At the PET-OMat-S (machine-learned potential) level, a (101)-oriented Pd2 Ti3 surface [P4/mmm] (11.2 Å thick film) shows a surface energy of 1.8 J/m².

According to DFT-PBEsol, a (110)-oriented Ag5 Al2 surface [I4/mmm] (8.7 Å thick film) has a surface energy of 1.1 J/m².

According to WC, the (100) surface of Cs2PdH4 [P42/mnm] (9.2 Å film) has a surface energy of 0.2 J/m².

At the DFT (r2SCAN) level, a (100)-oriented Ge1 O4 Ti1 surface [I-4m2] (7.4 Å thick film) shows a surface energy of 0.9 J/m².